Ti₇Zr₅O₂₄ [Pc, No. 7], Zr-on-Ti antisite defect (ZrTi), site 2a at 0.35 0.08 0.75, in the growth that favours it most
functional: r2SCAN with HSE06 band edges
remark: further charges may be stable
E_f(q = 0, EF = E_VBM): 0.31 eV

(10-10) AgSmSi surface [P-62m, No. 189], outermost layer a half-occupied layer of Ag, subsurface Si
functional: r2SCAN meta-GGA
work function: 3.90 eV

(010) ZnPdIr₂Mg₂Y₃ surface [Amm2, No. 38], outermost layer Y, subsurface Ir
functional: r2SCAN meta-GGA
specific surface energy: 1.30 J/m2

Ag₂GeTe₂S [Cmc2₁, No. 36], missing Ag atom (VAg), in the growth that favours it most
functional: r2SCAN+rVV10 with HSE06 band edges
ΔHf (EF = E_VBM + Eg/2): 0.18 eV

(01-18) AlGa₂Rh₄Y surface [R-3m, No. 166], outermost layer Rh, subsurface YRh₂Ga₂Al
functional: r2SCAN meta-GGA
change in distance of the outermost Rh atoms from the slab midplane on relaxation: -0.37 angstrom

HfO₂, Sᵢ migration, monoclinic, 2+ charge state
functional: RPA+ on HSE06's orbitals
remark: this method missed its lab check
E_mig (within the (1 0 0) plane): 2.60 eV

ordered Sb₂Se₂.₆₂₅S₀.₃₇₅ [P-1, No. 2]
functional: r2SCAN+rVV10
atomic volume: 27.6 Å^3/atom

CaAg2SiSe4 [I222], Ca vacancy, in the growth that favours it most
functional: r2SCAN+rVV10 with HSE06 band edges
remark: Its formation energy is below zero at every Fermi level, so either the crystal takes up this defect in bulk, or a competing phase that would limit it isn't listed
ΔHf (EF = E_VBM + Eg/2): -1.67 eV